{"formula": "C4H9NO4Se", "sg": "Pc", "xc": "DFT-r2SCAN", "direction-averaged hole mass mh (harmonic mean) [m_0]": 2.433}
{"formula": "C22H18N4O6S2", "sg": "P2_1/c", "case": "[100] axis strained uniaxially by +1.5%", "xc": "r²SCAN+D3(BJ)", "direction-averaged hole mass mh (harmonic mean) [m_0]": 4.561, "E_strain [meV/atom]": 0.179, "uniaxial stress (tension positive) [GPa]": 0.402}
{"formula": "C2H8N2", "sg": "P21/c", "xc": "rVV10", "remark": "doubtful", "direction-averaged hole mass mh (harmonic mean) [m_0]": 1.562}
{"formula": "phosphoric acid", "sg": "Cm", "case": "at 4 gigapascals", "xc": "DFT (LDA)", "direction-averaged hole mass mh (harmonic mean) [m_0]": 2.219}
{"formula": "CsCuSe", "sg": "P6_3/mmc", "xc": "DFT-r2SCAN", "direction-averaged hole mass mh (harmonic mean) [m_0]": 0.241, "median optical excitation energy [eV]": 4.638}
{"formula": "In2CS", "sg": "I-42d", "xc": "MS2", "direction-averaged hole mass mh (harmonic mean) [m_0]": 0.190}
{"formula": "AtBr2Cl", "sg": "Cmc2_1", "xc": "rVV10", "remark": "doubtful: it relaxed to a cell whose proportions differ from the given one's by over 8%", "direction-averaged hole mass mh (harmonic mean) [m_0]": 1.300}
{"formula": "calcium hexafluorotitanate", "sg": "Fm-3m", "xc": "GLLB-SC", "remark": "doubtful", "direction-averaged hole mass mh (harmonic mean) [m_0]": 1.884}
{"formula": "MgSnH6", "sg": "R-3", "xc": "DFT-r2SCAN", "direction-averaged hole mass mh (harmonic mean) [m_0]": 1.723, "polycrystalline shear modulus in the Voigt-Reuss-Hill approximation [GPa]": 25.54, "VRH-averaged elastic modulus E [GPa]": 55.64, "elastic stiffness constant C11 [GPa]": 49.05, "elastic stiffness constant C12 [GPa]": -5.52}
{"formula": "C2H10N2S5", "sg": "P2_12_12", "xc": "vdW-DF2", "direction-averaged hole mass mh (harmonic mean) [m_0]": 3.468}
{"formula": "LiBaYICl5", "sg": "P1", "case": "on the lattice of LiBaBiICl5", "xc": "DFT-r2SCAN", "remark": "doubtful", "direction-averaged hole mass mh (harmonic mean) [m_0]": 4.088}
{"formula": "carbon diselenide", "sg": "Pa-3", "case": "at 1 gigapascals", "xc": "MS-PBEl", "direction-averaged hole mass mh (harmonic mean) [m_0]": 1.005}
{"formula": "In2AlP3", "sg": "Imm2", "xc": "DFT-r2SCAN", "direction-averaged hole mass mh (harmonic mean) [m_0]": 0.268}
{"formula": "Hf2TiS4Se2", "sg": "Cm", "xc": "r²SCAN+D3(BJ)", "direction-averaged hole mass mh (harmonic mean) [m_0]": 0.298}
{"formula": "bismuth selenoiodide", "sg": "P2_1/m", "case": "under biaxial strain of -1% in the (100) plane", "xc": "mBEEF", "direction-averaged hole mass mh (harmonic mean) [m_0]": 2.014}
{"formula": "Li2SnGeO4", "sg": "Cm", "xc": "SCAN+rVV10", "remark": "doubtful", "direction-averaged hole mass mh (harmonic mean) [m_0]": 1.232}
{"formula": "C7H6N2", "sg": "P2_1", "xc": "r²SCAN+D3(BJ)", "remark": "doubtful", "direction-averaged hole mass mh (harmonic mean) [m_0]": 6.902}
{"formula": "Hf2TiSiO8", "sg": "Cmm2", "xc": "DFT-PBEsol", "direction-averaged hole mass mh (harmonic mean) [m_0]": 2.265}
{"formula": "Ge2H6O2S", "sg": "Cmcm", "case": "-1.5% uniaxial strain along [010]", "xc": "r²SCAN+D3(BJ)", "remark": "doubtful", "direction-averaged hole mass mh (harmonic mean) [m_0]": 1.438}
{"formula": "Ti2RuNiAs2", "sg": "I-42d", "xc": "DFT-r2SCAN", "direction-averaged hole mass mh (harmonic mean) [m_0]": 0.612}
{"formula": "C4H4TlI3N2", "sg": "P-1", "case": "at 4 gigapascals", "xc": "HSE06+D3(BJ)", "remark": "doubtful", "direction-averaged hole mass mh (harmonic mean) [m_0]": 2.322}
{"formula": "In4GaScN6", "sg": "Pmm2", "xc": "vdW-DF", "direction-averaged hole mass mh (harmonic mean) [m_0]": 0.301}
{"formula": "NaAgTlAlS4", "sg": "I-4", "case": "lattice fixed to that of CuAgTlAlS4", "xc": "DFT-r2SCAN", "direction-averaged hole mass mh (harmonic mean) [m_0]": 1.246}
{"formula": "Na2SnBrI3", "sg": "I4mm", "xc": "DFT-r2SCAN", "direction-averaged hole mass mh (harmonic mean) [m_0]": 0.142}